Calculated properties

With r²SCAN, we obtain for the (001) surface of Pt2CuAl in P4/mmm (ending in half a plane of CuAl over 2 Pt) a vacuum work function of 4.3 eV.
With r²SCAN, we obtain for the (100) surface of Mn3Co20B6 in Fm-3m (ending in half a plane of Mn over B) a vacuum work function of 4.2 eV.
With DD-RSH-CAM, we obtain for the H vacancy in C₂₀H₄₄Li₂N₄ in P1̄ a (+/0) thermodynamic transition level above the valence band edge of 0.82 eV, a (+/0) thermodynamic transition level below the conduction band edge of 5.76 eV, a (0/-) thermodynamic transition level above the valence band edge of 4.21 eV and a (0/-) thermodynamic transition level below the conduction band edge of 2.37 eV.
With r²SCAN, we obtain for Na₂K₄Si₆O₁₅(1 0 1̄) in C2/c (K termination above K, Na, O, O, O and Si, from the bulk band edges) a CBM depth below vacuum of -1.3 eV.
Calculations on the (1 0 1) face of yttrium nickel silicide YNi₂Si₂ in I4/mmm (half a plane of Y termination above Ni) with r²SCAN yield a surface formation energy of 2.0 J/m².
Calculations on the (1 1 1) face of isoferroplatinum (Pt₃Fe) (Pt3Fe termination above Pt3Fe) with r²SCAN yield a surface formation energy of 1.9 J/m².
With r²SCAN with HSE06 band edges, we obtain for the Sr vacancy in Ag₂SrBaTe₂F₂ in P4mm (under the most favorable growth conditions for the defect) (remark: further charges may be stable) a defect formation energy at the valence band maximum (q = -2) of 2.15 eV.
Calculations on substitutional As on the Ge site in cristobalite-like germanium(IV) selenide in I4̄2d with DD-RSH-CAM yield a ZPL energy for hole capture by the 0 charge state of 1.55 eV, a Franck-Condon shift dFC for capture of a hole by a center of charge 0 of 0.69 eV, a mean phonon energy Eph for capture of a hole by the 0 charge state of 19 meV, a HR factor S, lower limit (h⁺ capture, charge state 0) of 36.6, a crossing-point barrier for nonradiative multiphonon hole capture by the center in charge state 0 of 0.27 eV and a vertical emission energy for radiative hole capture by the 0 state of 0.86 eV.
Calculations on substitutional Sb on the Ge site in ZnCdGe₂P₄ in I4̄ (2d site at (0, 0.5, 0.75)) with r²SCAN with HSE06 band edges yield a ZPL energy for hole capture by the 0 charge state of 1.36 eV, a Franck-Condon shift dFC for capture of a hole by a center of charge 0 of 0.26 eV, a mean phonon energy Eph for capture of a hole by the 0 charge state of 33 meV, a HR factor S, lower limit (h⁺ capture, charge state 0) of 7.9, a crossing-point barrier for nonradiative multiphonon hole capture by the center in charge state 0 of 1.17 eV and a vertical emission energy for radiative hole capture by the 0 state of 1.10 eV.
With HSE, we obtain for substitutional Sn on the Bi site in bismuth scandium oxide Bi₃ScO₆ in R3̄ a (+/-) thermodynamic transition level above the valence band edge of 2.18 eV and a (+/-) thermodynamic transition level below the conduction band edge of 1.28 eV.
Calculations on an interstitial Ni atom in 4H-carborundum (under the most favorable growth conditions for the defect) with r²SCAN with HSE06 band edges (remark: further charges may be stable) yield an E_form (EF at midgap) of 4.29 eV.
With r²SCAN, we obtain for intermetallic Pt₂PdAl(1 1 1) in Fmmm (Pt termination above PtAl) a tensile surface stress τ averaged over in-plane directions of 2.2 N/m.